Simulation summary

At the r2SCAN level, orthorhombic Er2 Ni3 Si5 (No. 72) shows a CIE L* of 75, a CIE 1976 a* coordinate of 1, a colour coordinate b* of 0.00 and a CIELAB chroma C* of 1.

At the r2SCAN level, tetragonal Rh4 Ti3 Zn1 (No. 123) shows a CIE L* of 74, a CIE 1976 a* coordinate of 1, a colour coordinate b* of -4 and a CIELAB chroma C* of 4.

According to r2SCAN, orthorhombic LaAl₃ (lanthanum trialuminide) (No. 63) has a CIE L* of 82, a CIE 1976 a* coordinate of 0.00, a colour coordinate b* of 1 and a CIELAB chroma C* of 1.

At the r2SCAN level, cubic Al1 Cu1 Pd1 Pt1 (No. 216) shows a CIE L* of 80, a CIE 1976 a* coordinate of 0.00, a colour coordinate b* of 10 and a CIELAB chroma C* of 10.

According to r2SCAN, cubic Al1 Sc2 Zn1 (No. 225) has a CIE L* of 79, a CIE 1976 a* coordinate of 1, a colour coordinate b* of 5 and a CIELAB chroma C* of 5.

According to r2SCAN, orthorhombic Au2 Pd1 Zn6 (No. 71) has a CIE L* of 91, a CIE 1976 a* coordinate of -1, a colour coordinate b* of 10 and a CIELAB chroma C* of 10.

According to r2SCAN, tetragonal Te1 Zr3 (No. 123) has a CIE L* of 77, a CIE 1976 a* coordinate of -2, a colour coordinate b* of 7 and a CIELAB chroma C* of 7.

According to r2SCAN, Pd6SnAs (P4/mmm) has a CIE L* of 85, a CIE 1976 a* coordinate of 1, a colour coordinate b* of 0.00 and a CIELAB chroma C* of 1.

According to r2SCAN, Zr2IrAl3 (P63/mmc) has a CIE L* of 76, a CIE 1976 a* coordinate of 2, a colour coordinate b* of 5 and a CIELAB chroma C* of 5.

According to r2SCAN, orthorhombic La5 Pt2 Rh2 (No. 64) has a CIE L* of 77, a CIE 1976 a* coordinate of 2, a colour coordinate b* of 1 and a CIELAB chroma C* of 3.

At the r2SCAN level, hexagonal Cu3 Mg1 Zn3 (No. 176) shows a CIE L* of 81, a CIE 1976 a* coordinate of 20, a colour coordinate b* of 5 and a CIELAB chroma C* of 21.

According to r2SCAN, cubic Ag1 Au1 Mg1 Pd1 (No. 216) has a CIE L* of 83, a CIE 1976 a* coordinate of 1, a colour coordinate b* of 11 and a CIELAB chroma C* of 11.

At the r2SCAN level, monoclinic Au2 Ga3 La1 (No. 12) shows a CIE L* of 80, a CIE 1976 a* coordinate of 1, a colour coordinate b* of 2 and a CIELAB chroma C* of 3.

According to r2SCAN, tetragonal Au1 Pt2 Zr2 (No. 127) has a CIE L* of 73, a CIE 1976 a* coordinate of 3, a colour coordinate b* of -2 and a CIELAB chroma C* of 4.

At the r2SCAN level, Zr6Pd7Ga16 (Fm-3m) shows a CIE L* of 80, a CIE 1976 a* coordinate of -2, a colour coordinate b* of 3 and a CIELAB chroma C* of 3.

According to r2SCAN, monoclinic Ag4 Au3 Pd2 (No. 12) has a CIE L* of 80, a CIE 1976 a* coordinate of 2, a colour coordinate b* of 5 and a CIELAB chroma C* of 6.

At the r2SCAN level, AuAs2 (Pa-3) shows a CIE L* of 80, a CIE 1976 a* coordinate of 0.00, a colour coordinate b* of 0.00 and a CIELAB chroma C* of 1.

At the r²SCAN+rVV10 level, monoclinic Ba2 Ni1 Sb2 (No. 12) shows a CIE L* of 66, a CIE 1976 a* coordinate of 3, a colour coordinate b* of 5 and a CIELAB chroma C* of 6.

According to r2SCAN, ScMnRu2 (P4/mmm) has a CIE L* of 77, a CIE 1976 a* coordinate of 3, a colour coordinate b* of 1 and a CIELAB chroma C* of 3.

At the r²SCAN+rVV10 level, La2YTe3 (Immm) shows a CIE L* of 53, a CIE 1976 a* coordinate of 13, a colour coordinate b* of 19 and a CIELAB chroma C* of 23.

According to r2SCAN, orthorhombic La5 Ru1 Sn2 (No. 55) has a CIE L* of 75, a CIE 1976 a* coordinate of 1, a colour coordinate b* of -2 and a CIELAB chroma C* of 2.

At the r2SCAN level, hexagonal Al3 Ni2 U1 (No. 191) shows a CIE L* of 77, a CIE 1976 a* coordinate of 2, a colour coordinate b* of 6 and a CIELAB chroma C* of 6.

According to r2SCAN, ThPtAl (P-62m) has a CIE L* of 79, a CIE 1976 a* coordinate of 0.00, a colour coordinate b* of 5 and a CIELAB chroma C* of 5.

According to r2SCAN, Y2PdCuGa4 (Amm2) has a CIE L* of 78, a CIE 1976 a* coordinate of 2, a colour coordinate b* of 3 and a CIELAB chroma C* of 4.